Computed values

[r2SCAN] CsYO2 (I-42d) (remark: without LO-TO splitting): highest phonon wavenumber at q = 0 (without LO–TO splitting) = 679 1/cm
[r2SCAN] La3Ge2Cl (Immm): calculated band gap = 0.00 eV
[HSE06] beta-LiAlO2: calculated band gap = 6.89 eV
[HSE06] CuBeGaTe3 (C2221): heat of formation = -0.43 eV/atom
[r2SCAN] K2CuTaO4 (P4/mmm) (remark: without LO-TO splitting): highest phonon wavenumber at q = 0 (without LO–TO splitting) = 843 1/cm
[r²SCAN+rVV10] MnSbS2Cl (Pnma): V/N = 21.8 Å^3/atom
[r2SCAN] Cs3AsO4 (I-42m): net spin moment = 0.00 μB per atom
[r2SCAN] Cu4TiTe4 (I-42m): V/N = 23.8 Å^3/atom
[r²SCAN+rVV10] BaHfN2 (P4/nmm) (remark: or more): electron effective mass in the heaviest direction = 50 m_0
[r²SCAN+D4] CuMo3Te3I (P-1): calculated band gap = 0.90 eV
[anisotropic Eliashberg theory in PBEsol] AuCu3-type LaBi3: anisotropic Eliashberg Tc = 2.7 K
[r2SCAN] Cs2Pb2Si4O11 (P-1): net spin moment = 0.00 μB per atom